{"formula": "clean Cu(111)", "case": "dicarbonyl(cyclopentadienyl)cobalt adsorbed, 0.88 nm² cell", "xc": "r²SCAN+rVV10", "remark": "a structure isn't fully relaxed", "shortest distance from the molecule's C to the surface's Cu [Å]": 2.01, "shortest distance from the molecule's Co to the surface's Cu [Å]": 2.59, "maximum Co-C bond elongation upon adsorption [%]": 6, "net charge of the adsorbed molecule by Bader charge analysis [e]": -0.24}